According to GGA-PBEsol, Pca2₁ HfO₂ with 6.25% Gd on cation sites, compensated by vacancies on 1.56% of O sites (ε = 0% (biaxial), (111) film, Hf₃₀Gd₂O₆₃ SQS supercell, uniform P reversal, spacer and polar layers trading places) (remark: not checked against measurements) has an activation barrier for ferroelectric switching of 60.9 meV per formula unit, a reaction energy of polarization switching, E_final − E_initial, without dopant rearrangement of 18.1 meV per formula unit and a Psp (half the switching charge along c) of 49.0 μC cm⁻². At the HSE06 on r2SCAN+rVV10 geometries level, Pca2₁ HfO₂ with 6.25% Sc on cation sites, compensated by vacancies on 1.56% of O sites ((001) layer under equibiaxial strain of +1%, one Hf₃₀Sc₂O₆₃ special quasi-random cell, domain-wall-free switching through Pbcm with oxygen displaced across the cation layers) (remark: not checked against measurements) shows an activation barrier for ferroelectric switching of 198.2 meV per formula unit. At the HSE06 on r2SCAN+rVV10 geometries level, magnesium- and silicon-codoped wurtzite GaN, with 8.33% and 8.33% of cation sites occupied, respectively ((0001) epitaxial film, biaxial strain of -2%, alloy modelled by one Ga₄₀Mg₄Si₄N₄₈ SQS, spatially uniform P reversal passing through hexagonal BN-like layers) (remark: not checked against measurements) shows an activation barrier for ferroelectric switching of 651.0 meV per formula unit. At the r²SCAN level, Hf₀.₅Zr₀.₅O₂ (polar orthorhombic, No. 29) doped with Y and P on 3.12% and 3.12% of the cation sites respectively (stress-free, single Hf₁₅Zr₁₅YPO₆₄ special quasirandom structure, lowest-barrier path found without constraints for polarization reversal in 32 formula units) (remark: not checked against measurements; its saddle is one of uniform reversal) shows an activation barrier for ferroelectric switching of 26.6 meV per formula unit.